Computed values

Q: What does r2SCAN+rVV10 give for the etch step (*N)SiF3 + CHF3(g) → *N(CHF2) + SiF4(g) (CHF3 breaking the last Si-N back bond; once the site has reacted with 2 HF) on amorphous Si3N4 terminated with 4.3 F atoms and 4.3 NH groups per nm² (at the Si that starts bonded to F at 1.57, F at 1.58, F at 1.58 and N at 1.67 Å, whose 1.67 Å bond breaks, 1.16 nm² cell) (remark: its edge-sharing tetrahedra may be unusually reactive; one patch of a glass that a learned potential made; one site of one small amorphous model; the surface is metastable, as it has a lower form)?
A: The new N-C bond length in the product is 1.39 angstrom.